| Formula | Space group | Case | Method | Remark | Result |
|---|---|---|---|---|---|
| delafossite silver aluminium oxide | R3̄m | ε_[11̄00] = -0.75%, uniaxial | PBEsol on HSE06 bands + SOC | - | electron mobility at 300 K (mean over directions) 98.89 cm²/(V s); electron mobility at 300 K (along the stress) 57.63 cm²/(V s); electron mobility at 300 K (across the stress, on average) 119.5 cm²/(V s); hole mobility at 300 K (mean over directions) 15.56 cm²/(V s); hole mobility at 300 K (along the stress) 18.74 cm²/(V s); hole mobility at 300 K (across the stress, on average) 13.97 cm²/(V s) |
| Ta₃VW₄ | P4/mmm | - | PET-OMAD-S (machine-learned potential) | - | formation energy -0.1 eV per atom |
| Pt₅Pb₃ | Cmmm | in the unit cell of Rh₅Pb₃ | DFT (PBEsol) | - | lowest optical phonon at the zone centre (negative if imaginary) -36.87 cm⁻¹ |
| SnMoTe₄ | Cm | - | r²SCAN+rVV10 | - | density 7.042 g/cm³; mean distance to the nearest neighbour 2.770 Å; lattice constant a 13.02 Å; lattice constant b 3.707 Å; lattice constant c 7.257 Å; β of the conventional cell 102.5 ° |
| BaSrMo₂O₈ | Pm | - | hybrid DFT (HSE06) | - | mean distance from Ba to its 9 nearest neighbours 2.835 Å; mean distance from Sr to its 9 nearest neighbours 2.797 Å |
| CoN | F-43m | -3% uniaxial strain along [110] | DFT (r2SCAN) | - | density of states within about 0.2 eV of the Fermi level 0.708 states/eV per atom; mean Fermi velocity 4.953 10⁵ m/s; energy relative to the unstrained cell 4.443 meV/atom; uniaxial stress, positive in tension -5.195 GPa |
| ZrMoS₄ | Pm | - | rVV10 | - | lowest optical phonon at the zone centre (negative if imaginary) 107.1 cm⁻¹ |
| MgTiNi4 | F-43m | on the lattice of MgHfNi4 | DFT (PBEsol) | - | density of states within about 0.2 eV of the Fermi level 0.768 states/eV per atom; Drude plasma energy (mean over directions) 2.470 eV; resistivity times mean free path, ρλ (mean over directions) 19.96 10⁻¹⁶ Ω m² |
| Mg₂HfZn₃ | P4/mmm | - | DFT (r2SCAN) | - | volume 17 Å³ per atom |
| Mg₂AgGaSe₄ | I4̄2m | applied [100]–[001] shear of +2.25% | DFT (PBEsol) | - | energy relative to the unstrained cell 0.870 meV/atom; shear stress 0.492 GPa |
| SnSi₃Ge₄ | P3m1 | - | DFT (PBEsol) | without LO-TO splitting | highest zone-center phonon frequency 447 cm⁻¹ |
| Zr3Au2Ga | P4/mmm | - | r²SCAN+rVV10+SOC | - | calculated band gap 0.0 eV |
| GaScAl₂N₄ | Cm | - | DFT (PBEsol) | - | bulk modulus 233 GPa |
| Ca2OPo | P4/nmm | - | DFT (PBEsol) | without LO-TO splitting | highest zone-center phonon frequency 407 cm⁻¹ |
| YNiHgSn₂ | I4̄m2 | - | DFT (r2SCAN) | - | density 8.682 g/cm³; mean distance to the nearest neighbour 2.828 Å; lattice constant a 4.336 Å; lattice constant c 11.91 Å; mean distance from the Sn site to its 5 nearest neighbours 2.707 Å |
| Ag₂SrSnCl₆ | R3 | - | DFT (PBEsol) | - | shear modulus (Hill average) 5.30 GPa; Young's modulus (Hill average) 15.13 GPa; elastic constant C11 44.53 GPa; elastic constant C12 34.79 GPa; elastic constant C13 31.33 GPa |